Computed values

| Crystal | Symmetry | Case | Method | Theoretical smallest direct gap [eV] |
|---|---|---|---|---|
| indium tribromide | #12 | two-dimensional (2D) nanosheet, layer count 2 | HSE06+D3 | 4.117 |
| In4HgSe3 | #31 | (110) slab, 12.0 Å thick layer | HSE | 0.750 |